beta-Si₃N₄, started as P63 by PW91 (remark: doubtful: it includes the strain energy of another functional's geometry) -> relative energy vs. the P63/m polymorph 0.01 meV atom⁻¹